{"compound": "hexagonal Mg3La(0001) surface", "space_group": "P63/mmc", "system": "7.9 Å film", "method": "HSE06", "electron work function [eV]": 3.3}
{"compound": "Ta5Mo2", "system": "(001) film, about 14 Å thick ({310} on the underlying cubic axes), with V for the outermost Ta", "method": "r²SCAN", "electron work function [eV]": 3.8}
{"compound": "orthorhombic Ti2Rh(001) surface", "space_group": "Cmcm", "system": "6.5 Å film", "method": "r²SCAN", "electron work function [eV]": 4.4}
{"compound": "MgZn2-type ScTc2(10-10) surface", "system": "9.0 Å film", "method": "r2SCAN+SOC", "electron work function [eV]": 3.6}
{"compound": "orthorhombic Fe2Pt3Al(010) surface", "space_group": "Cmmm", "system": "5.8 Å film", "method": "GGA-PBEsol", "electron work function [eV]": 5.0}
{"compound": "Mg4NbPd5", "space_group": "P4/mmm", "system": "(110) surface, 8.3 Å film", "method": "HSE06", "electron work function [eV]": 4.0}
{"compound": "Zr3O", "system": "(10-10) film, about 8 Å thick, with S for the outermost O", "method": "LDA", "electron work function [eV]": 3.2}
{"compound": "orthorhombic IrPdGe2(100) surface", "space_group": "Pmn21", "system": "7.3 Å film", "method": "OFR2", "electron work function [eV]": 4.6}
{"compound": "VFe2Pt3", "system": "thin (110)-oriented layer, about 8 Å thick ({110} on the underlying tetragonal axes), with Mn for the outermost Fe", "method": "GGA-PBEsol", "remark": "doubtful", "electron work function [eV]": 4.8}
{"compound": "tetragonal Sc5Co4Cu(110) surface", "space_group": "P4/mmm", "system": "6.5 Å film", "method": "r2SCAN+rVV10", "electron work function [eV]": 3.9}
{"compound": "orthorhombic ordered Ta0.6Nb0.4C(001) surface", "space_group": "Immm", "system": "15.7 Å film", "method": "LDA", "electron work function [eV]": 4.1}
{"compound": "monoclinic BaPdIn(001) surface", "space_group": "C2/m", "system": "17.1 Å film", "method": "r²SCAN", "electron work function [eV]": 2.2}